First-principles data

Calculations on SrTaF$_7$ (010) (space group P2$_1$/m, no. 11) (3.6 Å slab) with r²SCAN+rVV10+SOC yield a CBM depth below vacuum of 2.68 eV.
Calculations on a neutral N vacancy (next to 6 Mo) in TiMo3C2N2 (space group P3m1) (32-atom cell, from the pure elements) with DFT (r2SCAN) yield a formation energy of 2.65 eV.